Simulation summary

Crystal, Symmetry, Case, Theory, Remark, Result
zinc-blende GeSi, -, N substitutional on Ge, DD-RSH-CAM, a charge may not be stable; this method missed its lab check, (+/0) CTL above the VBM 0.01 eV; (+/0) CTL below the CBM 1.00 eV
cubic CeO2, -, Ge substitutional on Ce, G₀W₀@r²SCAN + r²SCAN relaxation energies, r2SCAN misplaces the host's 4f levels; the host's gap may be too narrow; the carriers probably lie mostly on the host's atoms; not converged with the cell's size; not checked against measurements, (3+/2+) CTL above the VBM 0.50 eV
2H-MoS2, P63/mmc, Na on Mo's site, r²SCAN+rVV10 with HSE06 band edges, -, (0/−) CTL above the VBM 0.24 eV; (0/−) CTL below the CBM 1.23 eV
wurtzite AlN, P63mc, "vacancy on the N sublattice, global-minimum configuration found for each charge state", DD-r²SCAN, the spin is unsure; not checked against measurements, (0/−) CTL above the VBM 5.49 eV; rate of change with pressure of E_T − E_V for the (0/-1) level 10 meV/GPa; linear pressure coefficient of E_CBM − ε(0/-1) 34 meV/GPa
Rh on Pd's site in free-standing monolayer PdS2 (pentagonal), -, -, HSE06, such values missed their lab check, (0/−) CTL above the VBM 1.68 eV; (0/−) CTL below the CBM 0.51 eV; (0/-1) charge transition level relative to the vacuum level -4.52 eV
anatase TiO2, I41/amd, "Co substitutional on Ti, global-minimum configuration found for each charge state", r2SCAN, not checked against measurements, (−/2−) CTL above the VBM 1.84 eV; rate of change with pressure of E_T − E_V for the (-1/-2) level 14 meV/GPa; linear pressure coefficient of E_CBM − ε(-1/-2) -18 meV/GPa
monoclinic HfO2, P21/c, "vacancy on the O sublattice, O site with Hf coordination number 3 and average bond distance 2.08 Å, supercell moment 1 μB for charge +1, 0 μB for charge 0, metastable atomic arrangement for charge 0", HSE06, -, (+/0) CTL above the VBM 4.12 eV; (+/0) CTL below the CBM 1.60 eV
ZnInGaO4, R3m, Si on Zn's site, HSE06 + a hydrogenic model with r²SCAN's band mass, the host's gap may be too narrow, (2+/+) CTL above the VBM 2.93 eV; (2+/+) CTL below the CBM 0.11 eV; (+/0) CTL above the VBM 3.01 eV; (+/0) CTL below the CBM 0.03 eV
adsorbed Ti atom on suspended single-layer penta-PdSe2, -, -, HSE06, an unsure charge correction; such values missed their lab check, (−/2−) CTL above the VBM 2.73 eV; (−/2−) CTL below the CBM -0.51 eV; (-1/-2) charge transition level relative to the vacuum level -3.25 eV
monoclinic Al7GaN8, Cm, "interstitial C, alloy with ordered site occupancies", HSE06, a lower state may be missing; the host's gap may be too narrow; this method missed its lab check, (4+/2+) CTL above the VBM 0.84 eV; (4+/2+) CTL below the CBM 4.39 eV; (2+/+) CTL above the VBM 1.99 eV; (2+/+) CTL below the CBM 3.24 eV; (+/0) CTL above the VBM 2.83 eV; (+/0) CTL below the CBM 2.40 eV
Co_W-V_Se defect pair in a free-standing 2H-WSe2 monolayer, -, -, r²SCAN+rVV10 + SOC, such values missed their lab check, (−/2−) CTL above the VBM 1.64 eV; (−/2−) CTL below the CBM -0.22 eV; (-1/-2) charge transition level relative to the vacuum level -3.45 eV
3C-SiC, F-43m, Zn substitutional on Si, HSE06, a charge may not be stable, (+/0) CTL above the VBM 0.27 eV; (+/0) CTL below the CBM 1.95 eV; (0/−) CTL above the VBM 0.79 eV; (0/−) CTL below the CBM 1.44 eV; (−/2−) CTL above the VBM 1.34 eV; (−/2−) CTL below the CBM 0.89 eV
1T-HfS2, -, interstitial C, DD-RSH-CAM, a lower state may be missing; this method missed its lab check, (4+/3+) CTL above the VBM 0.57 eV; (4+/3+) CTL below the CBM 1.47 eV; (3+/+) CTL above the VBM 0.76 eV; (3+/+) CTL below the CBM 1.29 eV; (+/0) CTL above the VBM 0.77 eV; (+/0) CTL below the CBM 1.27 eV
HfSiO4, I41/amd, "vacancy of O next to a vacancy of Si, in its lowest form at each charge", r2SCAN, not checked against measurements, (2−/3−) CTL above the VBM 5.20 eV; rate of change with pressure of E_T − E_V for the (-2/-3) level 15 meV/GPa; linear pressure coefficient of E_CBM − ε(-2/-3) 10 meV/GPa
alpha-SnO, P4/nmm, Ta substitutional on Sn, r²SCAN+rVV10 with HSE06 band edges + a hydrogenic model with r²SCAN's band mass, "an unsure finite-size correction; spin-orbit coupling matters here, and is left out; less sure for a partly filled d or f shell; this method missed its lab check", (+/0) CTL above the VBM 0.26 eV; (+/0) CTL below the CBM 0.01 eV
diamond cubic Si, -, "Te-vacancy complex (V_Si–Te_Si), N↑ − N↓ equivalent to 2 μB at q = 0 and 1 μB at q = -1", HISS, the spin is unsure; this method missed its lab check, (0/−) CTL above the VBM 1.27 eV; (0/−) CTL below the CBM 0.14 eV
Mo adsorbed on free-standing single-layer 2H-WS2, -, -, r²SCAN+rVV10, the same atoms are lower as another defect; such values missed their lab check, (+/0) CTL above the VBM 1.09 eV; (+/0) CTL below the CBM 0.89 eV; (+1/0) charge transition level relative to the vacuum level -4.87 eV; (0/−) CTL above the VBM 2.23 eV; (0/−) CTL below the CBM -0.26 eV; (0/-1) charge transition level relative to the vacuum level -3.72 eV
vacancy of Se beside a vacancy of Se across the layer in free-standing monolayer SnSe (puckered), -, -, HSE06, the same atoms are lower as another defect; an unsure charge correction; such values missed their lab check, (−/2−) CTL above the VBM 1.35 eV; (−/2−) CTL below the CBM 0.25 eV; (-1/-2) charge transition level relative to the vacuum level -3.42 eV
bixbyite In2O3, Ia-3, "Mo on In's site, on the In site with 6 O neighbours at a mean 2.19 Å, net spin 0 μB at charge +3 and 1 μB at charge +2", DD-r²SCAN, -, (3+/2+) CTL above the VBM 1.92 eV; (3+/2+) CTL below the CBM 1.60 eV
beta-Si3N4, P63/m, Pd on Si's site, DD-RSH-CAM, less sure for a partly filled d or f shell, (+/0) CTL above the VBM 0.75 eV; (+/0) CTL below the CBM 6.13 eV; (0/−) CTL above the VBM 1.64 eV; (0/−) CTL below the CBM 5.24 eV; (−/2−) CTL above the VBM 3.16 eV; (−/2−) CTL below the CBM 3.72 eV
substitutional nitrogen impurity (N_O) in amorphous In-Ga-Zn-O of composition In:Ga:Zn = 2:3:1, -, "per-site values, averaged", r2SCAN, "a learned potential made the glass; not checked against measurements, and a related check on crystals missed", (+/−) CTL above the VBM 0.69 eV
α-quartz GeO2, P3121, interstitial F, DD-RSH-CAM, a lower state may be missing; the guest may have taken a host atom's site; the host's gap may be too wide; this method missed its lab check, (2+/0) CTL above the VBM 3.41 eV; (2+/0) CTL below the CBM 5.25 eV
B3 AlP, -, interstitial Cu, r²SCAN with HSE06 band edges + a hydrogenic model with r²SCAN's band mass, a lower state may be missing; not converged with the cell's size; less sure for a partly filled d or f shell, (+/0) CTL above the VBM 2.23 eV; (+/0) CTL below the CBM 0.05 eV
orthorhombic GeAsSe, Pnna, F substitutional on Se, G₀W₀@r²SCAN + r²SCAN+rVV10 relaxation energies, a charge may not be stable; not converged with the cell's size; not checked against measurements, (+/0) CTL above the VBM 1.35 eV; (0/−) CTL above the VBM 1.28 eV